Calculated properties

Within PET-OMat-S (machine-learned potential), hexagonal Cr$_3$N$_5$W$_2$ in P-6m2 is found to have a polycrystalline shear modulus in the Voigt-Reuss-Hill approximation of 130.8 GPa, a VRH Young's modulus of 318.9 GPa, an elastic stiffness constant C$_{11}$ of 424.4 GPa, an elastic stiffness constant C$_{12}$ of 65.05 GPa, an elastic stiffness constant C$_{13}$ of 38.13 GPa and an elastic stiffness constant C$_{33}$ of 582.0 GPa.
CSe2 in Pa-3 was studied in rVV10, where its E$_f$ equals 0.68 eV atom⁻¹.
Na2IrBr6 in Fm-3m was studied in GGA-PBEsol, where its atomic volume equals 27.7 A^3/atom.
Within CHGNet 0.3.0 (machine-learned potential), Mn4CoPtNi4 in P4/m (+3% biaxial strain in the (001) plane) (remark: not the ground state) is found to have a strain energy of 0.898 meV/atom and a mean in-plane stress σ$_∥$ (positive = tensile) of 0.302 GPa.
Within GGA-PBEsol, orthorhombic AgCoNb$_5$V in Pmm2 is found to have a lowest q = 0 optical phonon frequency ν$_{opt}$ (minus sign if imaginary) of 103.2 1/cm.
tetragonal Cd$_3$Se$_5$Zn$_2$ in I-4m2 was studied in Stillinger-Weber (force field), where its atomic volume equals 25.6 A^3/atom.
In experiments on Se (hexagonal, P3121) at ambient pressure, the density is 4.8088 g/cm³ (299 K, X-ray density). Se in Cmme (at 4.5 GPa) was studied in r²SCAN+D3(BJ) (remark: doubtful: the cell's symmetry or starting geometry may have kept it from a lower structure), where its cell parameter a equals 4.302 Å, its b equals 9.702 Å, its c-axis lattice parameter equals 4.261 Å, its density equals 5.899 g/cm^3, its ⟨d$_{NN}$⟩ equals 2.221 Å and its shortest center-to-vertex distance in the Se coordination polyhedron equals 2.221 Å.
orthorhombic Ag$_2$AuCu$_5$In$_6$Sn$_2$ in Fmm2 was studied in r²SCAN, where its cell parameter a equals 7.220 Å, its b equals 8.452 Å, its c-axis lattice parameter equals 20.04 Å, its density equals 8.998 g/cm^3, its ⟨d$_{NN}$⟩ equals 2.674 Å and its shortest center-to-vertex distance in the Ag coordination polyhedron equals 2.672 Å.